At the HSE06 level, Li2PbCrO4 in I-42m shows a computed band gap of 1.86 eV. According to SevenNet-0 (machine-learned potential), Mo8Ta in I4/mmm has an elastic constant C44 of 24.34 GPa, a Poisson's ratio (Hill average) of 0.436, a longitudinal speed of sound in a polycrystal of 5.066 km/s, a transverse speed of sound in a polycrystal of 1.704 km/s and an elastic Debye temperature of 228.1 K.